First-principles data

Calculations on the V_O–N_O center in rutile germanium dioxide in P42/mnm, No. 136 (charge -1, C1 symmetry) with HSE06 at r2SCAN's lattice yield a mean separation of the defect's nitrogen atom from 3 neighbouring germanium atoms of 1.827 Å.

Calculations on the N_Ge–Ga_Ge center in diamond-cubic germanium (at the measured lattice, charge 0, C3v symmetry) with DFT (PBEsol) yield an average N–Ge bond length (3 bonds of the defect N, 64-site supercell, single k-point) of 2.090 Å.